[ωB97M-V/SMD//B3LYP-D4 with no outer waters] [CrF3(H2O)2]⁻(aq), square pyramidal, quintet: smallest Wiberg bond order among the Cr–F bonds = 0.34, maximum Cr–F bond order (Wiberg) = 0.36, WBI_min(Cr–OH2) = 0.08, greatest Cr–Ow Wiberg index among the water ligands = 0.21